Computed values

Crystal  Symmetry  Method  Result
Al2Se5  I4/m  DFT (r2SCAN)  r2SCAN gap without the coupling 1.93 eV
GdSn2  Cmcm  DFT (r2SCAN)  mean Bader basin volume (Gd) 19.5 Å³; mean Bader basin volume (Sn) 30.5 Å³
C12H8N2O9P2VZn2  P-1  r²SCAN+rVV10  mean Bader charge (O) -1.43 e
Co2Mn3Cr(PO4)6  P1  hybrid DFT (HSE06)  calculated least direct gap 2.15 eV
MnGa5  I4/mcm  DFT (r2SCAN)  mean Bader charge (Mn) 0.16 e; mean Bader charge (Ga) -0.03 e
Cu2ZrSn2S5  C2/m  DFT (r2SCAN)  electron density of states mass 1.5 m_e; effective density of conduction states at 300 K 4.5e+19 per cm³; distance to the next conduction band 0.43 eV; hole mass 0.26 m_e; hole density of states mass 0.30 m_e; effective density of valence states at 300 K 4e+18 per cm³
MgV4S8  P-1  DFT (r2SCAN)  Curie temperature 377 K; mean field temperature 926 K; Curie Weiss temperature 926 K; magnon bandwidth 566 meV; spin wave stiffness 247 meV Å²; exchange stiffness 2.5 pJ/m
La2Ru2GaSn  Cm  DFT (r2SCAN)  elastic constant (C44) 41.0 GPa; elastic constant (C55) 32.5 GPa; elastic constant (C66) 51.7 GPa; elastic constant (C15) 3.6 GPa; elastic constant (C25) 3.4 GPa; elastic constant (C35) -27.7 GPa
MnGa2Se2S2  C2  DFT (r2SCAN)  electrons per atom (filled shells, Mn 3d) 5.3; band centre from the valence band top (filled shells, Mn 3d) -2.45 eV; electrons per atom (filled shells, Ga 4s) 1.0; band centre from the valence band top (filled shells, Ga 4s) -7.37 eV; electrons per atom (filled shells, Ga 4p) 1.7; electrons per atom (filled shells, Se 4p) 4.6
GdOs2Al2B  P4/mmm  DFT (r2SCAN)  mean interband ε2 from 800 to 2500 nm 26
CuAu3ZnGa  P21/m  DFT (r2SCAN)  reflectance (450 nm) 66 %; reflectance (550 nm) 72 %; reflectance (633 nm) 74 %; reflectance (650 nm) 75 %
C2H10N12O  P-1  r²SCAN+rVV10 shifted to the HSE06 gap  onset of direct absorption at 1 per μm 4.93 eV; calculated onset above band gap 0.30 eV; onset of direct absorption at 10 per μm 4.98 eV; direct absorption at 589 nm 0.00 per μm; efficiency of an ideal solar cell 0.5 μm thick by direct absorption 0.0 %
BaAu2GeS4  C2221  DFT (r2SCAN)  quadrupole coupling size (Ge) 4.84 MHz; highest NQR line (Ge) 0.802 MHz
Ba3BAsS7  Pnma  r²SCAN+rVV10  field gradient Vzz (B) 2.47 ×10²¹ V/m²; field gradient's asymmetry (B) 0.14; quadrupole coupling size (B) 2.42 MHz; highest NQR line (B) 1.21 MHz; field gradient Vzz (As) 1.01 ×10²¹ V/m²; field gradient's asymmetry (As) 0.90
YNiSb  P63mc  DFT (r2SCAN)  formation energy -0.92 eV/atom
Ta2AuC  R-3m  DFT (r2SCAN)  bulk modulus 229 GPa
Rh6Ga2B  Fm-3m  DFT (r2SCAN)  nearest neighbours (Rh–B) 2.02 Å; nearest neighbours (Rh–Ga) 2.77 Å
CuS2BrO8  C2/m  r²SCAN+rVV10  site moments (Cu) 0.68 μB; site moments (Br) -0.15 μB
BaCaPtSi3  Fmmm  DFT (r2SCAN)  absorption of a small sphere in water (400 to 700 nm) 14 μm²/μm³; absorption of a small sphere in water (700 to 1350 nm) 7.7 μm²/μm³
LaNi4Pt  Cmmm  DFT (r2SCAN)  plasma frequency 3.99 eV; rms Fermi velocity 3.64 ×10⁵ m/s; resistivity times mean free path 12.7 ×10⁻¹⁶ Ω m²; lowest plasma frequency 3.78 eV; highest plasma frequency 4.36 eV; resistivity times mean free path along best axis 10.4 ×10⁻¹⁶ Ω m²
Ca2ScPd9  P4/mmm  DFT (r2SCAN)  mean Bader basin volume (Ca) 11.3 Å³; mean Bader basin volume (Sc) 9.8 Å³; mean Bader basin volume (Pd) 18.6 Å³
Zr5In6  Immm  DFT (r2SCAN)  volume 22.8 Å³/atom
Rb3Ac3PuS8  R-3m  r²SCAN+rVV10  other spins edge below the valence band top 0.51 eV; other spins edge above the conduction band bottom 1.14 eV
Pd6Pt5In  Cmmm  DFT (r2SCAN)  reflectance (450 nm) 64 %; reflectance (550 nm) 70 %; reflectance (633 nm) 73 %; reflectance (650 nm) 74 %